DFT results

compound & symmetry & case & theory & remark & result \\
\hline
TaCo2Te3 & P21/m & - & vdW-DF & - & density of states within about 0.4 eV of the Fermi level 0.754 states/eV per atom; spin polarisation near the Fermi level -34.37 %; largest spin moment on one atom 1.251 μB \\
β-niobium subcarbide & - & - & r²SCAN & - & density of states within about 0.4 eV of the Fermi level 0.440 states/eV per atom \\
Ti2RhGa3 & P63/mmc & Ge substituting for Ga (11-fold site), 1 in 18 & HSE & - & density of states within about 0.4 eV of the Fermi level 0.392 states/eV per atom \\
orthorhombic intermetallic La₂Rh₄AgSn₃ & C222, no. 21 & antimony-for-tin substitution (8-fold site), 1 of 9 replaced & GGA-PBEsol & - & density of states within about 0.4 eV of the Fermi level 0.587 states/eV per atom \\
MgLa2Ir3Ge4 & C222 & Sb substituting for Ge (site 1 of 3), 1 in 12 & r²SCAN & - & density of states within about 0.4 eV of the Fermi level 0.524 states/eV per atom \\
monoclinic hafnium zirconium vanadium selenide (Hf₂ZrV₂Se₁₀) & C2/m, no. 12 & - & rVV10 & - & density of states within about 0.4 eV of the Fermi level 0.503 states/eV per atom; spin polarisation near the Fermi level 67.45 %; shear modulus (Hill average) 20.65 GPa; Young's modulus (Hill average) 52.35 GPa; largest spin moment on one atom 1.267 μB; Poisson's ratio (Hill average) 0.267 \\
trigonal intermetallic Cu₂Al₃ & P3̄m1, no. 164 & germanium-for-copper substitution, 1 of 12 replaced & HSEsol & - & density of states within about 0.4 eV of the Fermi level 0.218 states/eV per atom \\
tetragonal cerium nickel germanide (CeNi₂Ge₂) & I4/mmm, no. 139 & cobalt-for-nickel substitution, Co doping level: 25% & r²SCAN & - & density of states within about 0.4 eV of the Fermi level 1.611 states/eV per atom; spin polarisation near the Fermi level 30.26 %; net spin moment of the cell 2.607 μB; largest spin moment on one atom 1.380 μB \\
Rh3Pb2S2 & R-3m & In substituting for Pb (6-fold site), 1 in 8 & SCAN & doubtful: the average over energy may be far from the value at the Fermi level itself, and can even change the other way & density of states within about 0.4 eV of the Fermi level 0.436 states/eV per atom \\
hexagonal barium gold tin arsenide (Ba₂Au₂SnAs) & P6̄m2, no. 187 & gallium-for-arsenic substitution, 1 of 4 replaced & vdW-DF3-opt2 & - & density of states within about 0.4 eV of the Fermi level 0.593 states/eV per atom \\
tetragonal intermetallic MgCuIn₄ & I4/mcm, no. 140 & cadmium-for-magnesium substitution, 1 of 4 replaced & GGA-PBEsol & - & density of states within about 0.4 eV of the Fermi level 0.308 states/eV per atom \\
rhombohedral calcium zinc oxide (Ca₃ZnO) & R3̄m, no. 166 & fluorine-for-oxygen substitution, 1 of 7 replaced & r²SCAN & - & density of states within about 0.4 eV of the Fermi level 0.554 states/eV per atom \\
Sc4Ir3 & R-3m & Ti substituting for Sc (7-fold site), 1 in 16 & r²SCAN & - & density of states within about 0.4 eV of the Fermi level 0.496 states/eV per atom \\
trigonal Ge1 Si4 Sn3 & P3m1, no. 156 & - & rMS-RPBEl & - & density of states within about 0.4 eV of the Fermi level 0.032 states/eV per atom \\
cubic scandium tin oxide (Sc₆Sn₂O) & Fm3̄m, no. 225 & - & r2SCAN+SOC & - & density of states within about 0.4 eV of the Fermi level 1.127 states/eV per atom \\
Sc2Co2Si & P-1 & neutral Si vacancy, 30-atom cell & r²SCAN & doubtful: the average over energy may be far from the value at the Fermi level itself, and can even change the other way & density of states within about 0.4 eV of the Fermi level 0.856 states/eV per atom \\